Computed values

* ligand redistribution IrH3F3(g) + SiH4(g) → IrH4F2(g) + SiH3F(g): PBE0-D3(BJ)//ωB97X-D3(BJ) (remark: not checked against measurements; DFT didn't confirm the whole path; a species has a lower, rearranged form; strong spin-orbit coupling is left out; a species is a high-lying quartet, not what would really form) ΔH≠ at T = 298 K, quartet spin surface, step 1 of 2, relative to separated reactants -41.2 kJ/mol
* ligand redistribution RuOF4(g) + SiH2Cl2(g) → RuOClF3(g) + SiH2ClF(g): PW6B95-D3(BJ)//ωB97X-D3(BJ) (remark: not checked against measurements; DFT didn't confirm the whole path; a lower saddle may exist) ΔHTS (298 K, singlet, step 2 of 2, vs. separated reactants) 19.8 kJ/mol
* the gas-phase ligand exchange Zr(N(CH3)2)4 + SiH2Cl2 → Zr(N(CH3)2)3Cl + SiH2ClN(CH3)2: PW6B95-D3(BJ)//ωB97X-D3(BJ) (remark: not checked against measurements) ΔHTS (298 K, singlet, step 2 of 2, vs. separated reactants) -51.2 kJ/mol
* gas-phase ligand exchange Co(Me-amd)2 + SiH2Cl2 → Co(Me-amd)Cl + SiH2ClN(C(CH3)(NCH3))(CH3), Me-amd: N,N'-dimethylacetamidinate: PW6B95-D3(BJ)//ωB97X-D3(BJ) (remark: not checked against measurements; DFT didn't confirm the whole path) ΔH≠ at T = 298 K, quartet spin surface, step 2 of 2, relative to separated reactants -33.1 kJ/mol
* gas-phase reaction Ru(cyclo[CHCHCHCHN])(EtCp) + SiH(OSiH3)3 → RuH(cyclo[CHCHCHCHN]) + Si(OSiH3)3(cyclo[C(CH2CH3)CHCHCHCH]), second reactant: a molecular model of a hydride; surface modeled: silica: PW6B95-D3(BJ)//ωB97X-D3(BJ) (remark: not checked against measurements) ΔHTS (298 K, singlet, step 2 of 2, vs. separated reactants) 209.5 kJ/mol
* addition OsO4(g) + BCl3(g) → OsO3(BCl2O)Cl(g): ωB97M-V//ωB97X-D3(BJ) (remark: not checked against measurements; DFT didn't confirm the whole path) ΔHTS (298 K, singlet, step 1 of 2, vs. separated reactants) 24.7 kJ/mol
* gas-phase ligand exchange Ir(acac)(cod) + TiCl4 → Ir(cod)Cl + Ti(acac)Cl3, acac: acetylacetonate, cod: 1,5-cyclooctadiene: r²SCAN-D4//ωB97X-D3(BJ) (remark: not checked against measurements) ΔHTS (298 K, singlet, step 2 of 2, vs. separated reactants) 4.3 kJ/mol
* ligand redistribution TaH2Br3(g) + AlH3(g) → TaH3Br2(g) + AlH2Br(g): PBE0-D3(BJ)//ωB97X-D3(BJ) (remark: not checked against measurements) ΔHTS (298 K, singlet, step 1 of 2, vs. separated reactants) -121.5 kJ/mol
* gas-phase oxidative addition Rh(EtCp) + PH3 → RhH(EtCp)(PH2): PBE0-D3(BJ)//ωB97X-D3(BJ) (remark: the same calculation in ωB97M-V missed its lab check on activation energies) relative enthalpy of the triplet transition state for step 2 of 2 at 298 K (separated reactants = 0) -132.3 kJ/mol
* gas-phase metathesis reaction Mo(N(CH3)2)4 + AlH3 ⟶ MoH(N(CH3)2)3 + AlH2(N(CH3)2): PW6B95-D3(BJ)//ωB97X-D3(BJ) (remark: not checked against measurements) ΔHTS (298 K, singlet, step 1 of 2, vs. separated reactants) -20.6 kJ/mol